At the RPBE level, Al at the coincidence interface of Mo(001) with TiN(001) (one solute atom per 0.79 nm², matched at 8:9 surface cells, rotated by 45°, TiN strained by -0.7% and -0.7%) (remark: the same calculation in r2SCAN missed its lab check; an idealized interface, with no sites tried inside the TiN) shows a Rice-Wang change in the work of separation per solute atom (negative if embrittling) (solute on the Mo fracture surface) of -0.09 eV.
At the RPBE level, Cl substituting for Mo at the coincidence interface of tetragonal MoSi2(110) with β-Si3N4(0001) (interfacial solute density of one atom per 0.53 nm², 3:1 surface cells in coincidence at 29.9°, Si₃N₄ side strained by 3.1% and 2.8%) (remark: the same calculation in r2SCAN missed its lab check; an idealized interface, with no sites tried inside the Si3N4; the fracture surfaces are metastable) shows a Rice-Wang change in the work of separation per solute atom (negative if embrittling) (solute on the MoSi2 fracture surface) of -1.17 eV.
According to DFT-r2SCAN, Co at the Cu(111)/Ta-terminated rock-salt TaN(111) coincidence interface (interfacial solute density of one atom per 0.72 nm², 13:9 surface cells in coincidence at 13.9°, TaN side strained by -2.3% and -2.3%) (remark: this method missed its lab check; an idealized interface, with no sites tried inside the TaN; the partner has distorted; the conductor would break within itself first) has a Rice-Wang change in the work of separation per solute atom (negative if embrittling) (solute on the Cu fracture surface) of 0.29 eV and a change in the work of separation per area (solute on the Cu fracture surface) of 0.06 J/m².
At the DFT-r2SCAN level, Cr segregated at the Σ7 (21-30)[0001] symmetric tilt grain boundary in hcp Ru (one solute per 0.61 nm² of boundary area) (remark: only its sign was checked against measurements; the host has moments that may be an artifact) shows a Rice-Wang change in the work of separation per solute atom (negative if embrittling) (solute at its most stable site on either fracture surface) of -0.18 eV and a change in the work of separation per area (solute at its most stable site on either fracture surface) of -0.05 J/m².
According to RPBE, Au (fcc) sigma-7 (321)[-111] symmetric tilt grain boundary with Tl solute (one solute per 0.95 nm² of boundary area) (remark: only its sign in r2SCAN was checked against measurements) has a Rice-Wang change in the work of separation per solute atom (negative if embrittling) (solute at its most stable site on either fracture surface) of -0.91 eV.
According to DFT-PBEsol, interstitial O at the Σ5 (210)[001] symmetric tilt grain boundary in L12 Al3Sc (one solute atom per 1.12 nm²) (remark: not checked against measurements) has a Rice-Wang change in the work of separation per solute atom (negative if embrittling) (solute at its most stable site on either fracture surface) of -0.80 eV.
At the DFT-r2SCAN level, Co substituting for Cu at the (112)[1-10] symmetric tilt grain boundary in θ-CuAl2 (one solute atom per 0.83 nm²) (remark: not checked against measurements; the fracture surfaces are metastable) shows a Rice-Wang change in the work of separation per solute atom (negative if embrittling) (solute at its most stable site on either fracture surface) of 0.57 eV, a change in the work of separation per area (solute at its most stable site on either fracture surface) of 0.11 J/m² and a free-surface segregation energy from a substitutional site in bulk CuAl2 (negative if bound) (solute at its most stable site on either fracture surface) of 0.03 eV.
According to DFT-r2SCAN, Au at the fcc Cu Σ5 (310)[001] symmetric tilt GB (one solute per 0.81 nm² of boundary area) (remark: only its sign was checked against measurements) has a Rice-Wang change in the work of separation per solute atom (negative if embrittling) (solute left where the cleavage finds it) of 0.09 eV and a change in the work of separation per area (solute left where the cleavage finds it) of 0.02 J/m².
At the DFT-PBEsol level, Re at the Σ11 (113) symmetric tilt grain boundary about [1-10] in bcc Mo (one solute per 0.99 nm² of boundary area) (remark: only its sign in r2SCAN was checked against measurements) shows a Rice-Wang change in the work of separation per solute atom (negative if embrittling) (solute left where the cleavage finds it) of 0.60 eV.
At the DFT-r2SCAN level, Ag at the coincidence interface of Cu(001) with TiN(001) (one solute atom per 0.83 nm², matched at 13:9 surface cells, rotated by 33.7°, TiN strained by 1.5% and 1.5%) (remark: this method missed its lab check; an idealized interface, with no sites tried inside the TiN) shows a Rice-Wang change in the work of separation per solute atom (negative if embrittling) (solute on the Cu fracture surface) of -0.38 eV and a change in the work of separation per area (solute on the Cu fracture surface) of -0.07 J/m².
At the DFT-r2SCAN level, Mo at the fcc Rh Σ5 (310)[001] symmetric tilt GB (one solute per 0.91 nm² of boundary area) (remark: only its sign was checked against measurements) shows a Rice-Wang change in the work of separation per solute atom (negative if embrittling) (solute at its most stable site on either fracture surface) of -0.11 eV and a change in the work of separation per area (solute at its most stable site on either fracture surface) of -0.02 J/m².
According to DFT-r2SCAN, S solute atom at a CSL interface of Cu(111) and Ti(0001) (area per solute 0.66 nm², surface cell ratio 4:3, relative rotation 30°, residual Ti strain -0.6% / -0.6%) (remark: this method missed its lab check; an idealized interface, with no sites tried inside the Ti; the conductor would break within itself first) has a Rice-Wang change in the work of separation per solute atom (negative if embrittling) (solute on the Cu fracture surface) of -0.93 eV and a change in the work of separation per area (solute on the Cu fracture surface) of -0.22 J/m².
According to DFT-PBEsol, Ti substituting for Ru at the Σ5 (310)[001] symmetric tilt grain boundary in CsCl-type RuAl (one solute atom per 0.84 nm²) (remark: not checked against measurements) has a Rice-Wang change in the work of separation per solute atom (negative if embrittling) (solute at its most stable site on either fracture surface) of -0.63 eV.
At the RPBE level, the (101) twin boundary of C54 TiSi₂ with an interstitial O atom (areal solute density 1/0.80 nm⁻², indices referred to a cell with a < b < c) (remark: not checked against measurements) shows a Rice-Wang change in the work of separation per solute atom (negative if embrittling) (solute at its most stable site on either fracture surface) of -2.87 eV.
At the RPBE level, Al₃Sc(111)/SiO₂(0001) coincidence interface (α-quartz, O-terminated), Cl on Al site (interfacial solute density of one atom per 0.87 nm², 3:4 surface cells in coincidence at 30°, SiO₂ side strained by 1.7% and 1.7%) (remark: the same calculation in r2SCAN missed its lab check; an idealized interface, with no sites tried inside the SiO2; the partner has distorted; a lower structure may exist; a lower, rearranged form isn't counted; the conductor would break within itself first; the fracture surfaces are metastable; the bare oxygen-rich face may have a lower form) shows a Rice-Wang change in the work of separation per solute atom (negative if embrittling) (solute on the Al3Sc fracture surface) of -0.37 eV.
According to rev-vdW-DF2, W dopant at the coincidence-site-lattice interface between Ru(0001) and two stacked graphene sheets (0.82 nm² per solute atom, 13:16 coincidence of surface unit cells, 13.9° in-plane rotation, strain in graphene of -1% and -1%) (remark: the same calculation in r2SCAN missed its lab check; an idealized interface, with no sites tried inside the graphene) has a Rice-Wang change in the work of separation per solute atom (negative if embrittling) (solute on the Ru fracture surface) of 0.04 eV.
According to RPBE, Al segregated at the Σ3 (111)[1-10] symmetric tilt grain boundary in fcc Ir (one solute per 0.77 nm² of boundary area) (remark: only its sign in r2SCAN was checked against measurements) has a Rice-Wang change in the work of separation per solute atom (negative if embrittling) (solute left where the cleavage finds it) of -0.12 eV.
At the DFT-PBEsol level, Cl substituting for Si at the Σ3 (112)[1-10] symmetric tilt grain boundary in fluorite CoSi2 (one solute atom per 1.04 nm²) (remark: not checked against measurements; the fracture surfaces are metastable) shows a Rice-Wang change in the work of separation per solute atom (negative if embrittling) (solute left where the cleavage finds it) of -2.25 eV.
According to DFT-r2SCAN, C at the Σ9 (114)[1-10] symmetric tilt grain boundary in bcc W (one solute atom per 0.85 nm²) (remark: only its sign was checked against measurements) has a Rice-Wang change in the work of separation per solute atom (negative if embrittling) (solute at its most stable site on either fracture surface) of 0.02 eV and a change in the work of separation per area (solute at its most stable site on either fracture surface) of 0.00 J/m².
At the DFT-PBEsol level, P_Si at the CoSi₂(111)/Ti(0001) coincidence interface (Si-terminated CoSi₂) (area per solute 0.86 nm², surface cell ratio 7:12, relative rotation 10.9°, residual Ti strain -2.2% / -2.2%) (remark: the same calculation in r2SCAN missed its lab check; an idealized interface, with no sites tried inside the Ti; the partner has distorted; the fracture surfaces are metastable; the interface was relaxed in a higher electronic state; the conductor would break within itself first) shows a Rice-Wang change in the work of separation per solute atom (negative if embrittling) (solute on the Ti fracture surface) of 0.11 eV.
At the RPBE level, Ti at the coincidence interface of Ir(111) with β-Si3N4(0001) (one solute atom per 1.60 nm², matched at 25:3 surface cells, rotated by 30°, Si3N4 strained by 3.2% and 3.2%) (remark: the same calculation in r2SCAN missed its lab check; an idealized interface, with no sites tried inside the Si3N4) shows a Rice-Wang change in the work of separation per solute atom (negative if embrittling) (solute on the Ir fracture surface) of 0.30 eV.
According to RPBE, boron substituting for silicon at the Σ5 (310)[001] symmetric tilt grain boundary in fluorite NiSi₂ (one solute per 0.92 nm² of boundary area) (remark: not checked against measurements; the fracture surfaces are metastable; the cut leaves faces that lie above the crystal's plain ones) has a Rice-Wang change in the work of separation per solute atom (negative if embrittling) (solute at its most stable site on either fracture surface) of -0.11 eV.
At the DFT-PBEsol level, Si-site B at the commensurate tetragonal MoSi₂(110)/TiN(111) heterointerface, Ti-terminated on the TiN side (interfacial solute density of one atom per 0.71 nm², 4:9 surface cells in coincidence at 0.1°, TiN side strained by 0.9% and 0.6%) (remark: the same calculation in r2SCAN missed its lab check; an idealized interface, with no sites tried inside the TiN; the conductor would break within itself first) shows a Rice-Wang change in the work of separation per solute atom (negative if embrittling) (solute on the TiN fracture surface) of 1.46 eV.
At the RPBE level, C_i at the CoSi₂(111)/Ru(0001) CSL interface (Si-terminated CoSi₂) (area per solute 0.86 nm², surface cell ratio 7:13, relative rotation 5.2°, residual Ru strain 2% / 2%) (remark: the same calculation in r2SCAN missed its lab check; an idealized interface, with no sites tried inside the Ru; the conductor would break within itself first) shows a Rice-Wang change in the work of separation per solute atom (negative if embrittling) (solute on the CoSi2 fracture surface) of 1.32 eV.
At the RPBE+D4 level, interstitial H at the coincidence interface of B20 CoSi(001) with two sheets of graphene (one solute atom per 0.77 nm², matched at 4:15 surface cells, rotated by 15°, graphene strained by 0.8% and -3%) (remark: the same calculation in r2SCAN missed its lab check; an idealized interface, with no sites tried inside the graphene; the interface was relaxed in a higher electronic state; the host has moments that may be an artifact) shows a Rice-Wang change in the work of separation per solute atom (negative if embrittling) (solute on the graphene fracture surface) of 1.59 eV.
At the DFT-PBEsol level, an interstitial H at the Σ9 symmetric tilt grain boundary (221)[1-10] in NiAl (CsCl prototype) (one solute per 0.74 nm² of boundary area) (remark: not checked against measurements; the cut leaves faces that lie above the crystal's plain ones) shows a Rice-Wang change in the work of separation per solute atom (negative if embrittling) (solute at its most stable site on either fracture surface) of -0.81 eV.
According to RPBE, Ti segregant at the N-terminated Ru(0001)/TiN(111) coincidence interface (interfacial solute density of one atom per 1.01 nm², 16:13 surface cells in coincidence at 13.9°, TiN side strained by 0.3% and 0.3%) (remark: the same calculation in r2SCAN missed its lab check; an idealized interface, with no sites tried inside the TiN) has a Rice-Wang change in the work of separation per solute atom (negative if embrittling) (solute on the TiN fracture surface) of -0.49 eV.
At the DFT-r2SCAN level, Co-segregated Ru(0001)/α-quartz SiO₂(0001) coincidence interface, O-terminated (interfacial solute density of one atom per 0.82 nm², 13:4 surface cells in coincidence at 13.9°, SiO₂ side strained by -0.9% and -0.9%) (remark: this method missed its lab check; an idealized interface, with no sites tried inside the SiO2; the fracture surfaces are metastable; the bare oxygen-rich face may have a lower form) shows a Rice-Wang change in the work of separation per solute atom (negative if embrittling) (solute on the Ru fracture surface) of 0.29 eV and a change in the work of separation per area (solute on the Ru fracture surface) of 0.06 J/m².
According to DFT-r2SCAN, phosphorus at the coincidence-lattice interface of iridium (111) with the nitrogen-terminated (111) face of TiN (interfacial solute density of one atom per 1.02 nm², 16:13 surface cells in coincidence at 13.9°, TiN side strained by 0.8% and 0.8%) (remark: this method missed its lab check; an idealized interface, with no sites tried inside the TiN) has a Rice-Wang change in the work of separation per solute atom (negative if embrittling) (solute on the TiN fracture surface) of -0.04 eV and a change in the work of separation per area (solute on the TiN fracture surface) of -0.01 J/m².
According to DFT-PBEsol, NiSi (MnP prototype), (011) twin boundary, C interstitial (one solute per 0.66 nm² of boundary area) (remark: not checked against measurements) has a Rice-Wang change in the work of separation per solute atom (negative if embrittling) (solute at its most stable site on either fracture surface) of -1.05 eV.
At the RPBE level, Al (fcc) sigma-7 (321)[-111] symmetric tilt grain boundary with Pb solute (one solute per 1.19 nm² of boundary area) (remark: only its sign in r2SCAN was checked against measurements) shows a Rice-Wang change in the work of separation per solute atom (negative if embrittling) (solute left where the cleavage finds it) of -0.70 eV.
According to DFT-PBEsol, C interstitial at the coincidence-site-lattice interface between tetragonal WSi₂(110) and Ti-terminated TiN(111) (interfacial solute density of one atom per 0.71 nm², 4:9 surface cells in coincidence at 0.2°, TiN side strained by 1.2% and 0.4%) (remark: the same calculation in r2SCAN missed its lab check; an idealized interface, with no sites tried inside the TiN; the conductor would break within itself first) has a Rice-Wang change in the work of separation per solute atom (negative if embrittling) (solute on the WSi2 fracture surface) of -0.66 eV.